PBE predicts that the (10-10) surface of GaSe (P63/mmc) (9.9 Å film) has an avg. NN distance r_NN of 2.696 Å, a distance between the top and bottom atomic planes of the slab of 8.696 Å and a shortest interatomic contact of 2.659 Å.
r2SCAN gives the (11-20) surface of wurtzite CdO (P63mc) (3.6 Å film) an avg. NN distance r_NN of 2.214 Å, a distance between the top and bottom atomic planes of the slab of 1.231 Å and a shortest interatomic contact of 2.214 Å.
PBE gives the (0001) surface of Ag (R-3m) (7.3 Å film) an avg. NN distance r_NN of 2.913 Å, a distance between the top and bottom atomic planes of the slab of 4.788 Å and a shortest interatomic contact of 2.913 Å.
rev-vdW-DF2 predicts that a 2D sheet of NbSeTe (No. 186) (3L) has an avg. NN distance r_NN of 2.673 Å, a distance between the outermost atomic planes of 16.97 Å and an average layer spacing d_avg of 6.726 Å.
PBEsol predicts that the (100) surface of RbHg2 (Imma) (10.6 Å film) has an avg. NN distance r_NN of 3.242 Å, a distance between the top and bottom atomic planes of the slab of 7.988 Å and a shortest interatomic contact of 3.012 Å.
PBE predicts that the (11-20) surface of EuAl2Si2 (P-3m1) (6.3 Å film) has an avg. NN distance r_NN of 2.598 Å, a distance between the top and bottom atomic planes of the slab of 4.513 Å and a shortest interatomic contact of 2.467 Å.
r2SCAN predicts that the In₃P₂As (100) surface (No. 139) (slab thickness = 5.9 Å) has an avg. NN distance r_NN of 2.713 Å, a distance between the top and bottom atomic planes of the slab of 4.073 Å and a shortest interatomic contact of 2.684 Å.
PBE gives the C54 titanium digermanide (100) surface (slab thickness = 7.6 Å) an avg. NN distance r_NN of 2.521 Å, a distance between the top and bottom atomic planes of the slab of 6.176 Å and a shortest interatomic contact of 2.427 Å.
PBE predicts that a (100) surface slab of Sr₄As₂O (thickness t ≈ 7 Å (ordered-cell indices), Pb substitution at the outermost Sr sites) has an avg. NN distance r_NN of 2.714 Å, a distance between the outermost atomic planes of 5.415 Å and a separation between a replacement atom and the closest atom in the rest of the thin film of 2.458 Å.
PBE predicts that the NiScSi (010) surface (No. 62) (slab thickness = 8.0 Å) has an avg. NN distance r_NN of 2.441 Å, a distance between the top and bottom atomic planes of the slab of 6.194 Å and a shortest interatomic contact of 2.300 Å.
r2SCAN predicts that the (100) surface of SrCu2As2 (I4/mmm) (4.1 Å film) has an avg. NN distance r_NN of 2.517 Å, a distance between the top and bottom atomic planes of the slab of 2.295 Å and a shortest interatomic contact of 2.395 Å.
PBEsol predicts that the Ga₃AsSb₂ (100) surface (No. 44) (slab thickness = 8.4 Å) has an avg. NN distance r_NN of 2.518 Å, a distance between the top and bottom atomic planes of the slab of 7.014 Å and a shortest interatomic contact of 2.440 Å.
r2SCAN predicts that a (110) surface slab of aluminium arsenide (≈14 Å thick, As → P substitution at the outermost As sites) has an avg. NN distance r_NN of 2.407 Å, a distance between the outermost atomic planes of 12.19 Å and a separation between a replacement atom and the closest atom in the rest of the thin film of 2.347 Å.
PBE gives the (111) surface of L12 Fe3Ga (Pm-3m) (8.4 Å film) an avg. NN distance r_NN of 2.529 Å, a distance between the top and bottom atomic planes of the slab of 6.849 Å and a shortest interatomic contact of 2.508 Å.
PBEsol predicts that the NiPdSi₂ (010) surface (No. 26) (slab thickness = 5.8 Å) has an avg. NN distance r_NN of 2.326 Å, a distance between the top and bottom atomic planes of the slab of 4.700 Å and a shortest interatomic contact of 2.292 Å.
LDA gives the Mo₂WC₃ (112̄0) surface (No. 187) (slab thickness = 4.3 Å) an avg. NN distance r_NN of 2.055 Å, a distance between the top and bottom atomic planes of the slab of 2.677 Å and a shortest interatomic contact of 2.012 Å.